formula & space group & case & method & remark & result \\
\hline
a-InGaZnO$_4$ cooled at a rate of 3 × 10¹² K/s & - & O atom (bonded to 3 In and 1 Zn; to 4 In without the defect; 3.20 Å from the defect) at an O vacancy (charge +2; the missing O was bonded to 1 In, 1 Ga and 2 Zn; nearest metals Zn at 2.2 Å, In at 2.5 Å, Ga at 2.7 Å, Zn at 3.0 Å and In at 3.5 Å) & LAK on r2SCAN geometries & such values missed their lab check; a learned potential made the glass; includes a lasting rearrangement of the glass; the sign means little, as η is near 1 & ¹⁷O NMR quadrupolar coupling parameter C_Q -2.03 MHz \\
MoC & P-6m2 & Al migration by the vacancy mechanism, on C's site, paired with a vacancy of C & optB86b-vdW on r2SCAN geometries & not checked against measurements & solute–vacancy binding energy (positive = attractive) 0.31 eV \\
gaseous TiCp2⁺ & - & doublet, cation of: bis(cyclopentadienyl)titanium & ωB97X-D3(BJ) & - & shortest centre–ligand Ti–C bond distance 2.261 Å; maximum centre-to-ligand Ti–C distance 2.332 Å; Cp(centroid)–Ti–Cp(centroid) angle 147 ° \\
α-cristobalite SiO2(101) with 4.9 single silanols per nm² & - & etch step (*O)2Si(OH)2 + H2O(g) + NH3(g) → (*O)Si(OH)3 + *OH + NH3(g) (H2O breaking the Si-O back bond, with NH3 as the proton's relay; once the site has reacted with 1 H2O), 1.63 nm² cell & r2SCAN+rVV10 & the saddle covers only a later part of the step; charges from the smooth valence density & AIM atomic charge of the reacting Si at the TS geometry 3.23 e; AIM atomic charge of the reacting N at the TS geometry -1.29 e \\
ScGe$_2$ (scandium digermanide) & Cmcm & (001) top surface, current in that plane and perpendicular to [100], single crystal with fully diffuse surfaces & r2SCAN + a Boltzmann size-effect model & not checked against measurements; its bulk resistivity comes from a calculation that missed its lab check & line resistivity at 295 K (5 nm CD, aspect ratio 1) 74.8 uOhm cm; line resistivity at 295 K (10 nm CD, aspect ratio 1) 52.2 uOhm cm; line resistivity at 295 K (20 nm CD, aspect ratio 1) 41.1 uOhm cm \\
substitutional B (on Si) at the (101) twin interface in Strukturbericht C54 TiSi$_2$ & - & 2.49 solute atoms per nm², with a the shortest axis and c the longest & r2SCAN & - & minimum B-Si distance 2.30 Å; minimum B-Ti distance 2.38 Å; net Bader charge of the B solute atom -1.00 e; additional expansion perpendicular to the boundary plane vs. the clean boundary -0.13 Å \\
amorphous Ga-Zn mixed oxide with a molar Ga-to-Zn ratio of 5:1 & - & Ga atom (bonded to 4 O; 3.31 Å from the defect) at an O vacancy holding one H (charge -1; as H on metal; the missing O was bonded to 3 Ga; nearest metals Ga at 1.5 Å, Ga at 1.7 Å, Ga at 1.9 Å, Ga at 3.3 Å and Ga at 3.5 Å) & LAK on r2SCAN geometries & such values missed their lab check; a learned potential made the glass; metals trap two of the electrons, and in HSE06 such forms are almost never as stable as charge +1 & nuclear quadrupole coupling constant C_Q of ⁷¹Ga 23.6 MHz \\
wurtzite Zn0.67Mg0.33O with Hf on 4.17% of the cation sites and compensating vacancies on 4.17% of the cation sites & - & stress-free, one quasi-random Zn28Mg16Hf2O48 cell & r2SCAN+rVV10 & the same calculation in HSE06 missed its lab check & computed band-gap energy (counting any defect levels) 2.08 eV \\
O-deficient site (V_O) with added N close to the a-Al$_2$O$_3$/a-InGaZnO$_4$ interface & - & 5.1 Å into the amorphous Al2O3 from interface 2 & HSE06 & one site in one model; shallow levels aren't counted; includes a wider rearrangement of the stack & stable charge state at the VBM of amorphous InGaZnO$_4$ 4 e; defect charge state with the Fermi level at the conduction band edge of amorphous InGaZnO$_4$ -1 e \\
ligand exchange between TiBr$_4$ and SiH$_3$N(CH$_3$)$_2$ to give Ti(N(CH$_3$)$_2$)Br$_3$ and SiH$_3$Br in the gas phase & - & - & ωB97M-V//ωB97X-D3(BJ) & not checked against measurements & activation enthalpy ΔH‡ at 298 K for the singlet pathway from isolated reactants 39.4 kJ/mol \\
amorphous Ga-Zn mixed oxide with a molar Ga-to-Zn ratio of 2:1 & - & O atom (bonded to 3 Ga; 2.22 Å from the defect) at an O vacancy holding two H (charge +2; as one H on metal and a hydroxyl; the missing O was bonded to 3 Ga; nearest metals Ga at 1.6 Å, Ga at 2.0 Å, Ga at 2.3 Å, Zn at 3.1 Å and Ga at 3.2 Å) & HSE06 on r2SCAN geometries & such values missed their lab check; a learned potential made the glass & ¹⁷O NMR quadrupolar coupling parameter C_Q 5.74 MHz \\
two-atom system of uncharged I and Ta in free space & - & lowest electronic state found, relative to the separate atoms & scalar-relativistic ωB97M-V & not checked against measurements; lacks spin-orbit coupling, which matters here & interaction energy ΔE$_{int}$ at 1.8 Å 9.955 eV; interaction energy ΔE$_{int}$ at 2 Å 2.325 eV; interaction energy ΔE$_{int}$ at 2.2 Å -1.080 eV; interaction energy ΔE$_{int}$ at 2.4 Å -2.483 eV \\